DFT results

Crystal, Space group, Case, Functional, Remark, Result
VMo₃Te₂S₆, Pm, -0.8% uniaxial strain along [100], rVV10, -, "density of states within about 0.4 eV of the Fermi level 0.423 states/eV per atom; energy relative to the unstrained cell 0.623 meV/atom; uniaxial stress, positive in tension -1.200 GPa"
SnMoS₂Se₂, P3m1, -, DFT (LDA), -, density of states within about 0.4 eV of the Fermi level 0.219 states/eV per atom
Pd4Se3S5, R3, -0.8% biaxial strain in the (0001) plane, DFT-PBE, -, "density of states within about 0.4 eV of the Fermi level 0.599 states/eV per atom; energy relative to the unstrained cell 0.899 meV/atom; mean in-plane stress, positive in tension -0.956 GPa"
calcium nickel oxide CaNi₄O₈, R3̄m, -, PW91, doubtful, density of states within about 0.4 eV of the Fermi level 0.486 states/eV per atom; spin polarisation near the Fermi level 42.81 %
ReSSe, P6̄m2, -, PBE+D3(BJ), -, density of states within about 0.4 eV of the Fermi level 0.708 states/eV per atom
Au3Ag5Sn8, Pm, -, DFT-PBE, -, density of states within about 0.4 eV of the Fermi level 0.342 states/eV per atom
iron nickel oxide FeNi₂O₄, Fd3̄m, +0.5% biaxial strain in the (001) plane, DFT-PBEsol, doubtful, "density of states within about 0.4 eV of the Fermi level 0.764 states/eV per atom; energy relative to the unstrained cell 0.144 meV/atom; mean in-plane stress, positive in tension 0.613 GPa"
tungsten titanium oxide WTi₃O₈, P2/m, -, DFT-PBEsol, doubtful, density of states within about 0.4 eV of the Fermi level 0.399 states/eV per atom
WV3SeTe7, Pm, -0.5% biaxial strain in the (001) plane, r2SCAN+rVV10, -, "density of states within about 0.4 eV of the Fermi level 0.609 states/eV per atom; energy relative to the unstrained cell 0.520 meV/atom; mean in-plane stress, positive in tension -0.701 GPa"
CoPt3Si8, R-3m, -, BLYP, -, density of states within about 0.4 eV of the Fermi level 0.194 states/eV per atom
molybdenum nickel phosphide Mo₂Ni₃P, P6₃/mmc, -, DFT (LDA), -, density of states within about 0.4 eV of the Fermi level 0.846 states/eV per atom
ScTaMn4, P-6m2, -, DFT-PBEsol, -, density of states within about 0.4 eV of the Fermi level 1.287 states/eV per atom
In₅GaAsBi₅, Pmm2, -, PBE+D3, "doubtful: the average over energy may be far from the value at the Fermi level itself, and can even change the other way", density of states within about 0.4 eV of the Fermi level 0.334 states/eV per atom
Ta3NbTi2C6, Pm, +1.5% biaxial strain in the (001) plane, DFT-PBE, -, "density of states within about 0.4 eV of the Fermi level 0.328 states/eV per atom; energy relative to the unstrained cell 8.956 meV/atom; mean in-plane stress, positive in tension 8.637 GPa"
B₇N₄P₃, R3m, -0.75% biaxial strain in the (0001) plane, DFT-r2SCAN, -, density of states within about 0.4 eV of the Fermi level 0.041 states/eV per atom
AlBP₂, Cm, -, DFT (LDA), -, density of states within about 0.4 eV of the Fermi level 0.149 states/eV per atom